formula & space group & method & result \\
\hline
Sn$_{2}$SiGe$_{4}$C & Pm, monoclinic & r²SCAN & mean distance from Ge to its nearest neighbour 2.329 Å; mean distance from Si to its nearest neighbour 1.938 Å \\
Ge$_{2}$ZrF$_{8}$ & C2/m, monoclinic & rev-vdW-DF2 & mean distance from Ge to its nearest neighbour 1.897 Å \\